DFT results

A two-dimensional crystal of BiSbTe3 (P2/m) (2 ML) was studied in HSE06, where its calculated smallest direct gap equals 0.738 eV.